crystal	symmetry	theory	higher of the two doping limits, each measured into the gap from its band edge [eV]
beta-CCuNS	No. 160	the study of doping limits (r2SCAN, against HSE06's band edges)	2.18